Computed values

An O atom (bonded to 2 Ga and 2 Zn; 3.58 Å from the defect) at an O vacancy (charge 0; the missing O was bonded to 1 In, 2 Ga and 1 Zn; nearest metals In at 1.6 Å, Ga at 2.0 Å, Zn at 2.1 Å, Ga at 2.2 Å and Zn at 3.6 Å) in a-InGaZnO (In:Ga:Zn = 1:3:2) was studied in DFT (r2SCAN) (remark: such values missed their lab check; a learned potential made the glass), where its oxygen-17 quadrupolar coupling C_Q equals 2.99 MHz and its EFG tensor asymmetry equals 0.27.